DFT results

Sr2LaOsO6 (space group P2_1/c); DFT (r2SCAN); electron occupation of the 5d subshell per lanthanum atom 1.3; occupied La 5d band centre relative to the VBM -3.73 eV; electron occupation of the 4f subshell per lanthanum atom 0.3; occupied La 4f band centre relative to the VBM -2.70 eV; electron occupation of the 5d subshell per osmium atom 5.2; occupied Os 5d band centre relative to the VBM -4.28 eV
PdSeO4 (space group C2/c); DFT (r2SCAN); electron occupation of the 4d subshell per palladium atom 8.5; occupied Pd 4d band centre relative to the VBM -1.43 eV; electron occupation of the 4p subshell per selenium atom 1.4; occupied Se 4p band centre relative to the VBM -7.06 eV; electron occupation of the 2p subshell per oxygen atom 4.8; occupied O 2p band centre relative to the VBM -4.14 eV
Ho3Ni6Si2 (space group Im-3m); DFT (r2SCAN); electron occupation of the 5d subshell per holmium atom 2.3; band center ε_5d − E_F of occupied Ho states -2.64 eV; electron occupation of the 3d subshell per nickel atom 8.9; band center ε_3d − E_F of occupied Ni states -2.20 eV; electron occupation of the 3p subshell per silicon atom 3.2; band center ε_3p − E_F of occupied Si states -3.86 eV
CeI2Br2 (space group C2/c); r2SCAN+rVV10; electron occupation of the 5d subshell per cerium atom 2.1; electron occupation of the 4f subshell per cerium atom 1.0; occupied Ce 4f band centre relative to the VBM -0.72 eV; electron occupation of the 5p subshell per iodine atom 5.1; occupied I 5p band centre relative to the VBM -1.26 eV; electron occupation of the 4p subshell per bromine atom 5.2
C24H8O6 (space group P21/c); r2SCAN+rVV10; electron occupation of the 2p subshell per carbon atom 2.5; occupied C 2p band centre relative to the VBM -5.34 eV; electron occupation of the 1s subshell per hydrogen atom 0.7; occupied H 1s band centre relative to the VBM -5.97 eV; electron occupation of the 2p subshell per oxygen atom 4.3; occupied O 2p band centre relative to the VBM -4.19 eV
CaV2B6 (space group Immm); DFT (r2SCAN); electron occupation of the 3d subshell per vanadium atom 3.9; band center ε_3d − E_F of occupied V states -2.84 eV; electron occupation of the 2p subshell per boron atom 2.6; band center ε_2p − E_F of occupied B states -4.60 eV
Y3Cu3Ga (space group C2/m); DFT (r2SCAN); electron occupation of the 4d subshell per yttrium atom 2.1; band center ε_4d − E_F of occupied Y states -1.85 eV; electron occupation of the 3d subshell per copper atom 9.7; band center ε_3d − E_F of occupied Cu states -3.26 eV; electron occupation of the 4s subshell per gallium atom 1.2; band center ε_4s − E_F of occupied Ga states -6.54 eV
La3SbO7 (space group Cmcm); DFT (r2SCAN); electron occupation of the 5d subshell per lanthanum atom 1.1; occupied La 5d band centre relative to the VBM -2.03 eV; electron occupation of the 4f subshell per lanthanum atom 0.2; occupied La 4f band centre relative to the VBM -1.06 eV; electron occupation of the 5s subshell per antimony atom 0.7; occupied Sb 5s band centre relative to the VBM -7.56 eV
Ti4WPd3 (space group P4/mmm); DFT (r2SCAN); electron occupation of the 3d subshell per titanium atom 2.8; band center ε_3d − E_F of occupied Ti states -1.92 eV; electron occupation of the 5d subshell per tungsten atom 5.2; band center ε_5d − E_F of occupied W states -2.05 eV; electron occupation of the 4d subshell per palladium atom 9.2; band center ε_4d − E_F of occupied Pd states -3.85 eV
La5Pd2Ge5 (space group C2/m); DFT (r2SCAN); electron occupation of the 4s subshell per germanium atom 1.4; band center ε_4s − E_F of occupied Ge states -7.94 eV; electron occupation of the 4p subshell per germanium atom 2.9; band center ε_4p − E_F of occupied Ge states -1.76 eV
La2Pt5Ga4 (space group Fmmm); DFT (r2SCAN); electron occupation of the 4s subshell per gallium atom 1.2; band center ε_4s − E_F of occupied Ga states -7.27 eV; electron occupation of the 4p subshell per gallium atom 2.2; band center ε_4p − E_F of occupied Ga states -3.76 eV
Ca2Pd5Zn4 (space group Fmmm); DFT (r2SCAN); electron occupation of the 4d subshell per palladium atom 9.6; band center ε_4d − E_F of occupied Pd states -2.95 eV; electron occupation of the 3d subshell per zinc atom 10; band center ε_3d − E_F of occupied Zn states -7.29 eV